formula, space group, system, functional, remark, result
hexagonal La2O3, P-3m1, "Co on La's site, net spin 5 μB at charge +3 and 6 μB at charge +2", HSE06 hybrid DFT, the same atoms are lower as another defect; may be a broken-symmetry spin state; the spin is unsure; such energies were too low in their lab check, vertical emission energy if radiative (electron capture at charge +3) 3.57 eV
cubic yttrium(III) oxide, -, "v_{Y} center, on the Y site with 6 O neighbours at a mean 2.28 Å, net spin 1 μB at charge -2 and 0 μB at charge -3", HSE06 hybrid DFT, one charge is never the lowest (negative U); such energies were too low in their lab check, vertical emission energy if radiative (electron capture at charge -2) 2.74 eV; vertical photoionization energy (electron release from charge -3) 5.04 eV
diamond cubic elemental silicon, Fd-3m, "Na_{i}-Au_{Si} pair, net spin 1 μB at charge +1 and 0 μB at charge 0", DD-r2SCAN, the spin is unsure; such values missed their lab check, vertical emission energy if radiative (electron capture at charge +1) 0.74 eV; vertical photoionization energy (electron release from charge 0) 0.97 eV; vertical emission energy if radiative (hole capture at charge 0) 0.18 eV; vertical photoionization energy (hole release from charge +1) 0.41 eV
monoclinic hafnium dioxide, -, "v_{Hf}-W_{Hf} pair, net spin 0 μB at charge -2 and 1 μB at charge -3", r2SCAN meta-GGA, the host also self-traps holes; such energies were too low in their lab check, vertical emission energy if radiative (hole capture at charge -3) 2.40 eV; vertical photoionization energy (hole release from charge -2) 4.18 eV
β-trisilicon tetranitride, -, "Si_{N}-Mg_{Si} pair, on the N site with 3 Si neighbours at a mean 1.74 Å, net spin 0 μB at charge +3 and 1 μB at charge +2", DD-r2SCAN, it has rearranged away from the named sites; such values missed their lab check, vertical emission energy if radiative (electron capture at charge +3) 2.87 eV; vertical photoionization energy (electron release from charge +2) 5.07 eV; vertical emission energy if radiative (hole capture at charge +2) 1.88 eV; vertical photoionization energy (hole release from charge +3) 4.08 eV
c-indium sesquioxide, -, "Au_{In} center, on the In site with 6 O neighbours at a mean 2.18 Å, net spin 0 μB at charge +2 and 1 μB at charge +1", HISS, one charge is never the lowest (negative U); such values missed their lab check, vertical emission energy if radiative (electron capture at charge +2) 0.27 eV; vertical photoionization energy (electron release from charge +1) 3.22 eV
InGaZnO4, P2/m, "Hf on In's site next to a vacancy of Ga, with its cations ordered, on the In site with 6 O neighbours at a mean 2.19 Å, net spin 1 μB at charge -1 and 0 μB at charge -2", r2SCAN meta-GGA, such energies were too low in their lab check, vertical emission energy if radiative (electron capture at charge -1) 0.63 eV; vertical photoionization energy (electron release from charge -2) 1.53 eV; vertical emission energy if radiative (hole capture at charge -2) 0.26 eV; vertical photoionization energy (hole release from charge -1) 1.16 eV
diamond-cubic Ge, Fd-3m, "N on Ge's site next to Sn on Ge's site, net spin 1 μB at charge 0 and 0 μB at charge -1", DD-r2SCAN, such values missed their lab check, vertical emission energy if radiative (electron capture at charge 0) 0.17 eV; vertical photoionization energy (hole release from charge 0) 0.54 eV
rutile (titanium(IV) oxide), -, "Hg_{Ti} center, net spin 0 μB at charge +2 and 1 μB at charge +1", HISS, one charge is never the lowest (negative U); depends on the cell's size; such values missed their lab check, vertical emission energy if radiative (electron capture at charge +2) 1.63 eV; vertical photoionization energy (electron release from charge +1) 3.94 eV
hafnium zirconate, Pc, "v_{O}-Y_{Zr} pair, on the O site with 1 Hf + 2 Zr neighbours at a mean 2.11 Å, net spin 0 μB at charge -1 and 1 μB at charge -2, in a metastable form at charge -1", HISS, one charge is never the lowest (negative U); the pair isn't bound at some charges; the host also self-traps holes; such values missed their lab check, vertical emission energy if radiative (hole capture at charge -2) 5.10 eV
beta-gallia, -, "v_{O}-Al_{Ga} pair, on the Ga site with 6 O neighbours at a mean 2.00 Å and the O site with 3 Ga neighbours at a mean 1.87 Å, net spin 1 μB at charge +1 and 0 μB at charge 0, in a metastable form at charge +1", r2SCAN meta-GGA, one charge is never the lowest (negative U); the pair isn't bound at some charges; such energies were too low in their lab check, vertical emission energy if radiative (electron capture at charge +1) 0.56 eV; vertical photoionization energy (electron release from charge 0) 2.94 eV
zinc-blende InP, F-43m, "P on In's site, net spin 1 μB at charge +1 and 0 μB at charge 0, in a metastable form at charge 0", HISS, such values missed their lab check, vertical emission energy if radiative (electron capture at charge +1) 0.16 eV; vertical photoionization energy (electron release from charge 0) 0.66 eV; vertical emission energy if radiative (hole capture at charge 0) 1.07 eV; vertical photoionization energy (hole release from charge +1) 1.57 eV
rhombohedral lanthanum aluminum oxide, R-3c, "v_{Al} center, net spin 2 μB at charge +1 and 1 μB at charge 0, in a metastable form at charge 0", HSE06 hybrid DFT, the same atoms are lower as another defect; such energies were too low in their lab check, vertical emission energy if radiative (electron capture at charge +1) 3.16 eV; vertical photoionization energy (hole release from charge +1) 2.30 eV
monoclinic zirconium oxide, P2_1/c, "N_{i} center, net spin 1 μB at charge 0 and 0 μB at charge -1, in a metastable form at charge 0", HISS, one charge is never the lowest (negative U); such values missed their lab check, vertical emission energy if radiative (electron capture at charge 0) 1.40 eV; vertical photoionization energy (electron release from charge -1) 4.71 eV
zinc-blende gallium monoarsenide, -, "Na_{Ga} center, net spin 0 μB at charge 0 and 1 μB at charge -1", r2SCAN meta-GGA, the spin is unsure; may be a broken-symmetry spin state; depends on the cell's size; such energies were too low in their lab check, vertical emission energy if radiative (electron capture at charge 0) 0.77 eV; vertical photoionization energy (hole release from charge 0) 0.19 eV